First-principles data

rhombohedral Sc4C2S [R-3m] was studied in r2SCAN+rVV10, where its ρ equals 3.43 g/cm3, its formation energy ΔEcp relative to the most competing phases equals 7 meV/atom, its cohesive energy per atom equals 6.21 eV per atom and its density of states at the Fermi level equals 0.23 per eV per atom.
tetragonal Ca5Zn3 [I4/mcm] was studied in r2SCAN (remark: the magnetic order is undecided), where its magnetization M equals 0.05 Bohr magnetons per atom.
Within r2SCAN, tetragonal La2GeS [I41/amd] is found to have a magnetization M of 0.00 Bohr magnetons per atom.
Within r2SCAN, a neutral v_Ga center in hexagonal YPd3Ga2 [P6/mmm] (Ga-rich regime) is found to have a formation enthalpy of 1.31 eV.
Within r2SCAN, murdochite-type Ni6MnO8 is found to have a compression modulus of 187 GPa.
triclinic Sr16SbSi7O32(100) surface [P1] was studied in r2SCAN (remark: may be polar), where its surface energy equals 0.90 J/m^2.
Within HSE06, monoclinic ThTa2O7 [C2/m] is found to have a computed minimum direct energy gap of 4.27 eV and a computed band gap including spin-orbit coupling of 4.25 eV.
Within r2SCAN, h-TiAl2 is found to have a ρ of 3.59 g/cm3, a formation energy ΔEcp relative to the most competing phases of -16 meV/atom, a cohesive energy per atom of 4.42 eV per atom and a density of states at the Fermi level of 0.36 per eV per atom. Experiment gives TiAl2 (I41/amd) a density of 3.512 g/cm³ (X-ray density).